DFT results

At the DFT (r2SCAN) level, an O atom (bonded to 2 Ga and 1 Zn; 3.10 Å from the defect) at interstitial H (charge +1; as a hydroxyl; nearest metals Ga at 2.3 Å, Zn at 2.4 Å, Zn at 2.5 Å, Ga at 2.6 Å and Zn at 3.2 Å) in amorphous phase of InGaZnO4 (3 K/ps quench) (remark: not checked against measurements; a learned potential made the glass; without the cell's charged background, about 0.2 eV higher per unit of positive charge; with the core hole its sign may differ) shows an initial-state O 1s binding-energy shift (relative to its element's mean in the defect-free film) of 0.66 eV and an initial-state O 1s binding-energy shift (relative to the same atom without the defect) of 0.17 eV.